When GdScO3 with the ilmenite structure (stress-free) is calculated with HSE06 on r²SCAN+rVV10 geometries (remark: not checked against measurements; the ilmenite-type cell's phonons weren't tested), the energy above the perovskite phase is 286.6 meV per formula unit.
We ran DFT-PBEsol on the 4-layer hexagonal (4H) form of PbZrO3 (stress-free) (remark: not checked against measurements; the 4H hexagonal cell's phonons weren't tested) and found that its energy above the perovskite phase is 381.7 meV per formula unit.